{"formula": "hcp Al", "sg": "P63/mmc", "case": "neutral H interstitial, 48-atom cell, from the pure elements", "xc": "PET-MAD-S 1.6 (machine-learned potential)", "defect formation energy [eV]": 1.08}
{"formula": "(001)-oriented ordered TiGe0.5Si1.5 surface", "sg": "P2/c, #13", "case": "4.3 Å film", "xc": "rev-vdW-DF2", "density of states within about 0.2 eV of the Fermi level [states/eV per atom]": 0.761}
{"formula": "CrTaS4", "sg": "P-6m2", "case": "Sn substituting for Cr, 1 in 4", "xc": "vdW-DF", "density of states within about 0.4 eV of the Fermi level [states/eV per atom]": 0.564, "spin polarisation near the Fermi level [%]": 5.17, "net spin moment of the cell [μB]": 4.148, "largest spin moment on one atom [μB]": 1.632}
{"formula": "Mo3SSe5", "sg": "Cm, #8", "case": "2D sheet, 1 layer", "xc": "PBE+D3(BJ)", "mean distance to the nearest neighbour [Å]": 2.485, "height between the outermost atoms [Å]": 3.414, "lattice constant a [Å]": 3.261, "lattice constant b [Å]": 16.93}